Compound  Case  Functional  Remark  Result
layered hexagonal Al0.75Sc0.25N (layers constrained to be planar) co-doped with 2.08% Si on the cation sublattice and 2.08% C on the anion sublattice  stress-free, one quasi-random Al35Sc12SiCN47 cell  r2SCAN+rVV10  not checked against measurements  lattice constant a 3.388 Å; cell length c 4.265 Å
Ca/Zr co-doped rocksalt Al0.75Sc0.25N with 8.33% Ca and 8.33% Zr on the cation sites  stress-free, one quasi-random Al28Sc12Zr4Ca4N48 cell  HSE06 on r2SCAN+rVV10 geometries  this method missed its lab check  computed band gap Eg (counting any defect levels) 1.67 eV
gaseous HfF4(NCMe)  name: (acetonitrile)tetrafluorohafnium  ωB97M-V//ωB97X-D3(BJ)  -  weight of N-centered 2p orbitals in the rearranged anion's excess-electron orbital 39 %; weight of C-centered 2p orbitals in the rearranged anion's excess-electron orbital 28 %; weight of Hf-centered 5d orbitals in the rearranged anion's excess-electron orbital 9 %; weight of C-centered 2s orbitals in the rearranged anion's excess-electron orbital 8 %; portion of the attached electron's MO in the rearranged anion not spanned by the occupied free-atom shells 8 %; root-mean-square radius of the orbital occupied by the excess electron in the rearranged anion 1.7 Å
gaseous Si(nPr)(OMe)2  name: dimethoxo(propyl)silicon  G0W0@ωB97X-D3(BJ)//ωB97X-D3(BJ)  not checked against measurements  EB of occupied level 1 (numbered from the HOMO, degenerate levels grouped) 7.5 eV; EB of occupied level 2 (numbered from the HOMO, degenerate levels grouped) 10.6 eV; EB of occupied level 3 (numbered from the HOMO, degenerate levels grouped) 10.9 eV; EB of occupied level 4 (numbered from the HOMO, degenerate levels grouped) 11.3 eV; EB of occupied level 5 (numbered from the HOMO, degenerate levels grouped) 11.6 eV; EB of occupied level 6 (numbered from the HOMO, degenerate levels grouped) 11.8 eV